Computed values

r2SCAN on HSE06 geometries run on low quartz (SiO2), interstitial F next to a Ge-for-Si substitution, charge 0, spin 1/2, about C1 symmetry, nucleus: Si with 4 O at 1.61 to 1.62 Å, 4.29 Å from the atom with the most spin (remark: HSE06, which gave the structure, may spread the hole too far) finished: Voronoi spin population of the atom = 0.000 electrons
scalar-relativistic r2SCAN run on an isolated pair of neutral Y and Cs atoms, lowest electronic state found, relative to the separate atoms (remark: not checked against measurements) finished: E_int at R = 0.35 Å = 8307.4 eV, E_int at R = 0.4 Å = 5694.6 eV, E_int at R = 0.45 Å = 4081.2 eV, E_int at R = 0.5 Å = 3035.5 eV, E_int at R = 0.6 Å = 1760.8 eV, E_int at R = 0.7 Å = 1037.0 eV
r2SCAN on HSE06 geometries run on rutile SnO2, missing Sn atom, charge -2, spin 1, about Ci symmetry, nucleus: O with 3 Sn at 2.07 to 2.08 Å, 2.63 Å from the atom with the most spin, mean of 2 alike (remark: this charge is never the stable one; in a test radical the isotropic part was over 25% off the all-electron value) finished: Fermi contact hyperfine coupling a_iso of ¹⁷O = -7.59 MHz, ¹⁷O anisotropic hfi parameter (A∥ − a)/2 = -7.09 MHz
RPBE//PBE0-D3(BJ) run on the gas-phase reaction Al(acac)(CH3)2 → Al(CH3C(O)CHC(CH2)O)(CH3) + CH4, acac: acetylacetonate (remark: the same calculation in ωB97M-V missed its lab check) finished: molar reaction enthalpy at 298 K = 79.0 kJ mol⁻¹
transition-state theory on optB88-vdW//r2SCAN+rVV10 run on amorphous WO3 with an OH density of 4.1 nm⁻², as a model of native W oxide, reaction O-H* + Hf(NMe2)4 → O-Hf(NMe2)3* + HNMe2 (Hf(NMe2)4 = tetrakis(dimethylamido)hafnium) at a full inhibitor layer of bis(dimethylamino)dimethylsilane (bound by SiMe2(NMe2)2 + 2 H* → SiC4H13N* + C2H7N; 2.0 per nm²), less one molecule per cell,, supercell area 1.46 nm², p_gas = 10 Pa (remark: not checked against measurements; from a constrained structure, not a true saddle; one patch of a glass that a learned potential made; the true top may be higher; with estimated vibrations) finished: log10 of net reaction events per site per second at 150 °C, disregarding competing reactions = -4.2, log10 of net reaction events per site per second at 250 °C, disregarding competing reactions = -4.4, log10 of net reaction events per site per second at 350 °C, disregarding competing reactions = -4.5
optB88-vdW//r2SCAN+rVV10 run on amorphous Ta2O5 with 4.7 OH/nm², reaction Ru(tmm)(CO)3 → Ru(tmm)(CO)2* + CO (Ru(tmm)(CO)3 = tricarbonyl(trimethylenemethane)ruthenium) at a full inhibitor layer of butanethiol (bound by BuSH + OH* → C4H9S* + H2O; 3.1 per nm²), less one molecule per cell,, 1.27 nm² surface unit cell (remark: not checked against measurements; one patch of a glass that a learned potential made; the slab has a lower form) finished: ΔE_r for forming the adsorbed products from the non-interacting reactants = 0.40 eV, energy of the separated products relative to the separated reactants = 0.80 eV
r2SCAN ΔSCF on HSE06 geometries run on amorphous HfO2 on amorphous SiO2, Si atom (bonded to 4 O at 1.58 to 1.63 Å; 3.4 Å from the defect's centre; 1.5 Å into the amorphous SiO2 from the interface) at Ti on Hf's site (charge 0; 0.4 Å into the amorphous HfO2 from the interface) in a stack (remark: atoms' shifts narrowly missed their lab check; one small model of the interface; the frozen core made Si's shifts 12% too large in test molecules) finished: ΔE_B(Si 2p) relative to the same atom in the defect-free system = -0.16 eV
ωB97X-D3(BJ) run on gaseous SiCpMe3, name: (cyclopentadienyl)trimethylsilane finished: vibrational zero-point energy = 5.329 eV
r2SCAN+rVV10 run on silicon (001) (clean, 2x1 reconstruction), band of the As-H stretch of AsH2 bonded to Ge (the lower in wavenumber of 2 such; one mode per cell) at the reacting site after the step AsH3(g) → AsH2* + H* (at neighbouring atoms of two dimers in one row (bare Ge and bare Ge)), 2.4 nm² supercell (remark: not checked against measurements; this method's intensities are noisy on Si and Ge, and weak ones by twofold or more; the product may have lower forms) finished: IR band intensity per simulation cell (electric field along the surface normal) = 1.6 km/mol
hybrid DFT (HSE06) run on monoclinic HfO2, Bi-for-Hf substitution, net magnetization 1 μB (q = 0), 0 μB (q = -1) (remark: one charge is never the lowest (negative U); the host also self-traps holes; such barriers missed their lab check, and real ones can be far lower) finished: height of the crossing point above the initial-state minimum in the configuration coordinate diagram, hole capture at q = -1 = 0.40 eV, ΔE_b for h⁺ capture (Marcus), initial charge state -1 = 0.29 eV
optB88-vdW//r2SCAN+rVV10 run on clean (0001) facet of Ru, reaction [C2H2N3]H* + Ru(EtCp)2 → [C2H2N3]Ru(EtCp)* + EtCpH (Ru(EtCp)2 = bis(ethylcyclopentadienyl)ruthenium) at a full inhibitor layer of 1,2,4-triazole (bound by triazole → C2H3N3*; 3.8 per nm²), 1.57 nm² surface unit cell (remark: not checked against measurements) finished: transition-state energy relative to the separated reactants = 1.46 eV, reaction barrier from the adsorbed state = 2.42 eV, ΔE_r for forming the adsorbed products from the non-interacting reactants = 1.21 eV, energy of the separated products relative to the separated reactants = 2.64 eV
transition-state theory on PBE0-D3(BJ) run on the gas-phase reaction Zn(iPr)2 + HF → Zn(iPr)F + C3H8 (remark: not checked against measurements; the barrier from the reactants' complex may be much higher) finished: log10 of the rate per molecule in s⁻¹ at a co-reactant partial pressure of 100 Pa and 200 °C = 0.0, log10 of the rate per molecule in s⁻¹ at a co-reactant partial pressure of 100 Pa and 300 °C = 0.5, log10 of the rate per molecule in s⁻¹ at a co-reactant partial pressure of 100 Pa and 400 °C = 0.9
LAK on r2SCAN geometries run on 3C-SiC (F-43m) with Bi on 1.56% of the Si sites (7.6×10²⁰ cm⁻³), periodic array of neutral dopants, at the undoped r2SCAN lattice, no spin-orbit coupling (remark: not checked against measurements) finished: Fermi level position above the conduction band edge of the undoped host in the rigid-band approximation (RBA) at the same electron count = 0.410 eV, DOS at the Fermi level in the rigid-band approximation (undoped host, same electron density) = 3e+21 per eV per cm³
r2SCAN-D4//ωB97X-D3(BJ) run on gas-phase dissociative electron attachment e⁻ + Cu(acac)(PF3) → Cu(acac)⁻ + PF3, acac: acetylacetonato (remark: not checked against measurements) finished: minimum energy thermochemically required for the reaction at 0 K = 1.31 eV
r2SCAN+rVV10//rev-vdW-DF2 run on reaction Ru(MeCp)2(g) → Ru(s) + 17/2 C(s) + 7/2 CH4(g) (remark: this method missed its lab check, putting depositions too far uphill) finished: reaction energy without zero-point or thermal corrections = -4.58 eV, Gibbs free energy of reaction at 200 °C and 1 bar partial pressure of each gas = -6.10 eV, Gibbs free energy of reaction at 300 °C and 1 bar partial pressure of each gas = -6.38 eV, Gibbs free energy of reaction at 400 °C and 1 bar partial pressure of each gas = -6.65 eV
HSE06 (partly with r2SCAN force constants) + T-matrix and Boltzmann transport run on wurtzite BeO (P6_3mc), interstitial F, q = -1, defect density 1×10²⁰ cm⁻³, without phonon-carrier scattering (remark: the same calculation in r2SCAN missed its lab check on dopants that give free carriers; the defect's scattering is probably a little low) finished: κ_lat perpendicular to c at 300 K = 152 W/(m K), lattice thermal conductivity along the c axis at 300 K = 148 W/(m K)
ωB97X-D3(BJ) run on gaseous Al(SiH3)(CH3)Cl finished: molecular dipole moment = 1.93 D
HSE06 on r2SCAN+rVV10 geometries run on a free-standing (001) film of 6 cation layers cut from α-PbO2-type (Pbcn) TiO2, indexed on a 4.5 × 5.5 × 4.9 Å cell, bare (remark: not checked against measurements; these methods wrongly put other TiO2 phases below rutile) finished: ΔE vs. bulk rutile (P42/mnm) = 295.6 meV per cation, bulk energy of the corresponding polymorph with respect to rutile (P42/mnm) = -6.7 meV per cation
r2SCAN+rVV10//rev-vdW-DF2 run on bond-breaking step that turns adsorbed CH3C(CH2)OH into adsorbed CH3C(CH)OH plus hydrogen adatom on Al/Rh-terminated RhAl(110) (remark: the same calculation in rev-vdW-DF2 missed its lab check) finished: barrier height from the adsorbed reactant to the transition state = 0.43 eV, apparent activation energy relative to the gas-phase reactant = -0.86 eV
DFT (LDA) run on antipolar orthorhombic (Pbca) Hf0.5Zr0.5O2 with uncompensated vacancies on 1.56% of the O sites, stress-free, one quasi-random Hf16Zr16O63 cell (remark: not checked against measurements) finished: shortest edge length of the pseudo-cubic unit cell = 4.968 Å, middle pseudocubic lattice parameter = 5.006 Å, max(a_pc, b_pc, c_pc) = 5.194 Å
PBEsol on r2SCAN geometries run on TiTaN2 (I4_1/amd), Co diffusion via vacancies, ordered alloy, substitutional on the N site, paired with a N vacancy (remark: the same calculation in r2SCAN missed its lab check; diffusion in real samples may be far faster) finished: activation energy of diffusion with equilibrium vacancies, referenced to N2 = 4.54 eV
DFT (PBEsol) run on wurtzite-structure AlN with 8.33% of its cation sites occupied by La, (0001)-oriented film at +2% biaxial strain, single Al44La4N48 special quasirandom structure (remark: the same calculation in r2SCAN+rVV10 missed its lab check) finished: ε_xx^∞ (x ⊥ c) = 5.15, ε_∞,∥ = 5.29
rev-vdW-DF2 on r2SCAN+rVV10 geometries run on one hydrogen atom on suspended graphene containing a single carbon vacancy (remark: r2SCAN+rVV10 missed the one such barrier measured; only between two bound sites, not for getting free; leaving the opening costs more; partly strain, at r2SCAN+rVV10's lattice constant) finished: E_a for sheet penetration from the landing site = 0.62 eV
PBEsol on HSE06 geometries run on SiO2/strained-Si0.75Ge0.25(110) (in-plane lattice constant of Si), interstitial O (charge 0; 0.3 Å into the Si0.75Ge0.25 from the interface; nearest its centre are O at 0.0 Å, Si at 1.6 Å and Si at 1.6 Å) in a stack (remark: atoms' shifts narrowly missed their lab check; one small model of the interface) finished: defect-induced initial-state Si 2p core-level shift for one atom 4.0 Å from the defect center = 0.07 eV, defect-induced initial-state Si 2p core-level shift for one atom 4.1 Å from the defect center = -0.04 eV
RPBE on rescaled r2SCAN geometries run on NiAl (Pm-3m), free-standing 1.07 nm thick (111) film, 13 atomic layers, both faces Al-terminated, with 7.1 O atoms/nm² adsorbed in an ordered layer on the top face (remark: not checked against measurements) finished: E_ads per O atom (vs. ½ O2, negative = exothermic, ZPE excluded) = -2.53 eV
DFT (r2SCAN) run on Mo2N (I4_1/amd), unsupported nanowire of diameter 0.46 nm with its axis along [100], made, periodic Mo4N2 cell of 6 atoms, current parallel to the wire, at 300 K (remark: not checked against measurements; magnetic here, unlike the bulk, perhaps spuriously; another spin state competes) finished: ballistic conductance G_b = 2.31 G₀, conductance per unit cross-section in the ballistic limit = 1.06 ×10¹⁵ S/m², ballistic conductance per unit area normalised by its bulk value = 1.15, conductivity relative to bulk at the same constant relaxation time = 1.57, G↑/(G↑ + G↓) in the ballistic limit (↑ = majority spin) = 43 %
LC-ωPBE-D3(BJ)/SMD//B3LYP-D4 run on aqueous cleavage of the Si-Si bond of SiH-Si across the dimer of a nine-atom cage cut from Si(100) and capped with H (a cluster model of silicon) by F⁻, 3 additional explicit water molecules, 1 M etchant, associative mechanism (remark: this method missed its lab check; the change with temperature is unreliable) finished: log10 of the per-bond transition state theory rate in s⁻¹ at 80 °C in 1 M etchant = -3.8
DFT (PBEsol) run on Mo3Al (Pm-3n), randomly placed Al atoms on Mo sites, 6.2 per 100 lattice sites, or 8% of the Mo sites finished: typical Al–Al NN distance = 2.74 Å, typical distance d(Al–Mo) to the closest Mo atom = 2.72 Å, typical Mo–Mo NN distance = 2.44 Å
LAK on r2SCAN geometries run on amorphous 2:2:1 indium-gallium-zinc oxide, O atom (bonded to 4 In at 2.06 to 2.34 Å), non-defective cell, melt-quench realization 4 (remark: such values missed their lab check; a learned potential made the glass) finished: ¹⁷O quadrupole coupling C_Q (eQV_zz/h) = -2.12 MHz
DFT (r2SCAN) run on oxygen vacancy near the a-Al2O3/a-InGaZn4O7 interface, 6.7 Å deep in the a-InGaZn4O7 layer measured from interface 2, bonded to 1 Ga, 1 In and 1 Zn (remark: one site in one model; not converged with the cell's size; a lower structure may be missing; the same calculation in HSE06 missed its lab check) finished: spacing of the (q/q−1) and (q+1/q) charge transition levels, U_eff = ε(q/q−1) − ε(q+1/q), at q = +1 = -0.52 eV
PBEsol on HSE06 geometries run on monoclinic ZrO2 (P21/c), Fe on Zr's site, charge -1, spin 5/2, about C1 symmetry, nucleus: Zr with 7 O at 2.03 to 2.31 Å, 3.83 Å from the atom with the most spin (remark: not checked against measurements) finished: quadrupolar coupling constant of ⁹¹Zr = -24.6 MHz
r2SCAN+rVV10 run on Ir(110)/w-AlN(0001)/Ir(110) capacitor in short circuit, 8 cation planes thick, fcc Ir strained to fit the film, abrupt single-domain model, at the interface that the polarization points toward (remark: not checked against measurements) finished: areal density of Al(film)–Ir(electrode) contacts = 31.2 per nm², minimum distance between Al in the film and Ir in the electrode = 2.48 Å, avg. contact length, film Al to electrode Ir = 2.77 Å